Computed values

monoclinic Hf1 N6 Y3 Zr2 (C2/m) by DFT (r2SCAN) => nearest neighbours (Hf–N) 2.27 Å, nearest neighbours (Zr–N) 2.30 Å, nearest neighbours (Y–N) 2.41 Å
hexagonal Ca1 La1 Ni4 Si2 (P-6m2) by DFT (r2SCAN) => width of hyperbolic range 0.21 eV, mean interband ε2 from 800 to 2500 nm 22